vapor-phase ligand metathesis of TiI4 with TiCl4 giving TiClI3 and TiCl3I by ωB97M-V//ωB97X-D3(BJ) (remark: not checked against measurements) => ΔHr(T = 298 K) 0.5 kJ mol⁻¹, reaction Gibbs free energy (T = 100 °C, p = 1 bar) -9.7 kJ mol⁻¹, reaction Gibbs free energy (T = 200 °C, p = 1 bar) -12.5 kJ mol⁻¹, reaction Gibbs free energy (T = 300 °C, p = 1 bar) -15.3 kJ mol⁻¹, reaction Gibbs free energy (T = 400 °C, p = 1 bar) -18.1 kJ mol⁻¹
gas-phase reaction Ru(acac)3 + NH3 → Ru(NH2)(acac)2 + Hacac, acac: acetylacetonato by ωB97M-V//PBE0-D3(BJ) (remark: not checked against measurements) => 298 K reaction enthalpy 134.1 kJ mol⁻¹, reaction Gibbs energy, ΔrG, at T = 298 K and p = 1 bar 116 kJ mol⁻¹, reaction Gibbs energy, ΔrG, at T = 500 K and p = 1 bar 103 kJ mol⁻¹, reaction Gibbs energy, ΔrG, at T = 700 K and p = 1 bar 89 kJ mol⁻¹
the gas-phase ligand exchange Cu(Me-amd) + AlCl3 → CuCl + Al(Me-amd)Cl2, Me-amd: N,N'-dimethylacetamidinate by PW6B95-D3(BJ)//ωB97X-D3(BJ) (remark: not checked against measurements) => ΔHr(T = 298 K) -146.0 kJ mol⁻¹
the gas-phase reaction C6H5NH2 + SiH(OSiH3)3 → H2 + Si(OSiH3)3(NHC6H5), second reactant: a molecular model of a hydride; surface modeled: silica by PW6B95-D3(BJ)//ωB97X-D3(BJ) (remark: not checked against measurements) => ΔHr(T = 298 K) -71.8 kJ mol⁻¹